Simulation summary

According to rev-vdW-DF2, the reaction Ir(acac)(CO)2* → Ir(CO)2* + acac* on Ir(211) precovered with 7.7 O per nm² (1.82 nm² cell, acac: acetylacetonate) has a transition-state Ir–O bond length for the bond being broken of 2.73 angstrom, an imaginary frequency of the transition state (magnitude, rigid slab) of 130 cm-1, a Bader charge on the adsorbate in the transition state (net) of -0.05 e and a ZPVE correction to the forward barrier height of -0.04 eV.